Computed values

Ca2Zn7Al [P-4m2], tantalum at the calcium position, 1 in every 8 substituted by PBEsol → substitution energy E_sub 2.5 eV
ordered CuAl0.5Ga0.5Te2 [C2] by HSE06 (remark: doubtful: it includes the strain energy of another functional's geometry) → alloy formation enthalpy from the I-42d parent compounds CuGaTe2 and CuAlTe2 0.480 meV per atom
Mo3VSe4Te4 [P3m1], neutral Mo vacancy (site 1 of 3), 36-atom cell, from the pure elements by rVV10 → defect formation energy 3.3 eV
ordered Sc0.625In0.25Al0.125N [C222] by PBEsol0 → theoretical largest energy gap near the Fermi level 2.557 eV, theoretical ε(lowest unoccupied) − ε(highest occupied) 2.557 eV
LaCuGa [P31m], neutral gallium monovacancy, 27 atoms per supercell by r²SCAN+SOC → density of electronic states g(E) within roughly 0.4 eV on either side of the Fermi level 0.621 states/eV per atom
TaWCr4 [F-43m], neutral tantalum monovacancy, 24-atom cell, μ_i = μ_i(pure element) by SCAN+rVV10 → defect formation energy 3.8 eV
SrLaF5 [P4/mmm] by HSE06 → cell length a 4.051 Å, lattice constant c 6.209 Å, ρ_calc 5.240 g/cc, mean distance to the closest neighbouring atom 2.495 Å, mean nearest-neighbour (NN) distance of strontium for a coordination number of 12 2.761 Å
V2NiSi2 (001) [C2/m], t_film = 7.6 Å by PBEsol → density of electronic states g(E) within roughly 0.2 eV on either side of the Fermi level 0.763 states/eV per atom